Within LDA on r²SCAN+rVV10 geometries, a substrate-free ZrO2 film with a thickness of 8 cation layers, cut parallel to the (101) plane of the polar Pca21 crystal (polar axis along c, 1 NH3 adsorbed on each surface per 37 Å² cell) (remark: not checked against measurements; includes the effect of the field from its faces' net charge; the bare film is only metastable; it may have no barrier to the lower form; only metastable) is found to have an energy change from the bare film (per NH3 taken up, negative if favorable) of -1.690 eV.
Within r²SCAN on r²SCAN+rVV10 geometries, an unsupported 5-cation-layer Hf0.5Zr0.5O2 (111) slab cleaved from the centrosymmetric orthorhombic Pbcn phase (indexed using lattice parameters 4.9, 5.7 and 5.2 Å, alternating planes of hafnium and zirconium, uptake of 2 H2O per 48 Å² cell on each face) (remark: the same calculation in r2SCAN+rVV10 missed its lab check; the bare film is only metastable; it may have no barrier to the lower form; only metastable) is found to have an energy change from the bare film (per H2O taken up, negative if favorable) of -1.759 eV.